Simulation summary

titanium vanadium oxide (TiV₂O₆) (Cm)
functional: Boltzmann equation in r²SCAN+U
remark: without scattering by spins
lattice thermal conductivity anisotropy κ_max/κ_min at 300 K (r2SCAN+U, BTE): 1.77
smallest principal value of the lattice thermal conductivity tensor at 300 K from the Boltzmann transport equation with r²SCAN+U: 6.24 W/m-K
average κ_lat (r2SCAN+U, 300 K): 8.90 W/m-K

sarcopside-type nickel phosphate
functional: Boltzmann equation in r²SCAN+U
remark: without scattering by spins
lattice thermal conductivity anisotropy κ_max/κ_min at 300 K (r2SCAN+U, BTE): 1.67
smallest principal value of the lattice thermal conductivity tensor at 300 K from the Boltzmann transport equation with r²SCAN+U: 6.15 W/m-K
average κ_lat (r2SCAN+U, 300 K): 8.47 W/m-K

hafnium vanadium oxide (HfVO₄) (C2/m)
functional: Boltzmann equation in r²SCAN+U
remark: without scattering by spins
lattice thermal conductivity anisotropy κ_max/κ_min at 300 K (r2SCAN+U, BTE): 1.76
smallest principal value of the lattice thermal conductivity tensor at 300 K from the Boltzmann transport equation with r²SCAN+U: 5.57 W/m-K
average lattice thermal conductivity at 300 K from the Boltzmann transport equation with r2SCAN+U: 7.47 W/m-K
average κ_lat (r2SCAN+U, 300 K, grain size 50 nm): 3.9 W/m-K

yttrium manganese iron oxide (Y₂MnFeO₆) (P2₁/c)
functional: Boltzmann equation in r²SCAN+U
remark: without scattering by spins
lattice thermal conductivity anisotropy κ_max/κ_min at 300 K (r2SCAN+U, BTE): 1.48
smallest principal value of the lattice thermal conductivity tensor at 300 K from the Boltzmann transport equation with r²SCAN+U: 3.55 W/m-K
average κ_lat (r2SCAN+U, 300 K): 4.34 W/m-K

tapiolite-(Mn) (manganese tantalate)
functional: Boltzmann equation in r²SCAN+U
remark: without scattering by spins
lattice thermal conductivity anisotropy κ_max/κ_min at 300 K (r2SCAN+U, BTE): 1.09
smallest principal value of the lattice thermal conductivity tensor at 300 K from the Boltzmann transport equation with r²SCAN+U: 6.20 W/m-K
average κ_lat (r2SCAN+U, 300 K): 6.59 W/m-K

mcbirneyite (copper(II) orthovanadate)
functional: Boltzmann equation in r²SCAN+U
remark: without scattering by spins
lattice thermal conductivity anisotropy κ_max/κ_min at 300 K (r2SCAN+U, BTE): 2.84
smallest principal value of the lattice thermal conductivity tensor at 300 K from the Boltzmann transport equation with r²SCAN+U: 1.45 W/m-K
average κ_lat (r2SCAN+U, 300 K): 2.82 W/m-K

lithium nickel aluminum oxide (LiNi₃AlO₅) (C2/m)
functional: Boltzmann equation in r²SCAN+U
remark: without scattering by spins
lattice thermal conductivity anisotropy κ_max/κ_min at 300 K (r2SCAN+U, BTE): 1.48
lattice thermal conductivity κ_l along the lowest-conductivity direction, calculated with r²SCAN+U at 300 K: 8.96 W/m-K
average lattice thermal conductivity at 300 K from the Boltzmann transport equation with r2SCAN+U: 11.14 W/m-K

SrMgFe(PO4)2 (P-1)
functional: Boltzmann equation in r²SCAN+U
remark: without scattering by spins
lattice thermal conductivity anisotropy κ_max/κ_min at 300 K (r2SCAN+U, BTE): 1.52
lattice thermal conductivity κ_l along the lowest-conductivity direction, calculated with r²SCAN+U at 300 K: 1.03 W/m-K
average lattice thermal conductivity at 300 K from the Boltzmann transport equation with r2SCAN+U: 1.32 W/m-K

ZnNiSi₂O₆ (C2/c)
functional: Boltzmann equation in r²SCAN+U
remark: without scattering by spins
lattice thermal conductivity anisotropy κ_max/κ_min at 300 K (r2SCAN+U, BTE): 1.96
smallest principal value of the lattice thermal conductivity tensor at 300 K from the Boltzmann transport equation with r²SCAN+U: 5.49 W/m-K
average lattice thermal conductivity at 300 K from the Boltzmann transport equation with r2SCAN+U: 7.27 W/m-K
average κ_lat (r2SCAN+U, 300 K, grain size 50 nm): 4.1 W/m-K

copper(III) oxide (R3̄c)
functional: Boltzmann equation in r²SCAN+U
remark: without scattering by spins
lattice thermal conductivity anisotropy κ_max/κ_min at 300 K (r2SCAN+U, BTE): 1.15
smallest principal value of the lattice thermal conductivity tensor at 300 K from the Boltzmann transport equation with r²SCAN+U: 30.66 W/m-K
average lattice thermal conductivity at 300 K from the Boltzmann transport equation with r2SCAN+U: 32.20 W/m-K

dysprosium chromium oxide (Dy₃CrO₆) (R3̄)
functional: Boltzmann equation in r²SCAN+U
remark: without scattering by spins
lattice thermal conductivity anisotropy κ_max/κ_min at 300 K (r2SCAN+U, BTE): 1.24
smallest principal value of the lattice thermal conductivity tensor at 300 K from the Boltzmann transport equation with r²SCAN+U: 10.71 W/m-K
average lattice thermal conductivity at 300 K from the Boltzmann transport equation with r2SCAN+U: 12.45 W/m-K
average κ_lat (r2SCAN+U, 300 K, grain size 50 nm): 4.1 W/m-K

lanthanum iron oxide (La₃FeO₆) (Cmc2₁)
functional: Boltzmann equation in r²SCAN+U
remark: without scattering by spins
lattice thermal conductivity anisotropy κ_max/κ_min at 300 K (r2SCAN+U, BTE): 1.58
smallest principal value of the lattice thermal conductivity tensor at 300 K from the Boltzmann transport equation with r²SCAN+U: 2.50 W/m-K
average κ_lat (r2SCAN+U, 300 K): 3.13 W/m-K

Ca₆YMn(BO₃)₆ (P1̄)
functional: Boltzmann equation in r²SCAN+U
remark: without scattering by spins
lattice thermal conductivity anisotropy κ_max/κ_min at 300 K (r2SCAN+U, BTE): 1.25
smallest principal value of the lattice thermal conductivity tensor at 300 K from the Boltzmann transport equation with r²SCAN+U: 1.13 W/m-K
average κ_lat (r2SCAN+U, 300 K): 1.24 W/m-K